Formula, Case, Theory, Bond length Hf-H [Å], Shortest bond length Hf-O [Å], Longest bond length Hf-O [Å]
pristine (-111) facet of m-HfO2, "surface Hf atom (bonded to H and 6 O; 0.9 Å below the adsorbate-free surface's top heavy atom) beside intact adsorbed SiH(NMe2)3, at a coverage of 0.76/nm²", r2SCAN+rVV10, 1.98, 2.00, 2.34